First-principles data

Q: What does rev-vdW-DF2 give for Ge2STe (space group Cm) (+2.4% uniaxial strain along [100])?
A: The average volume per atom is 25.4 Å³/atom.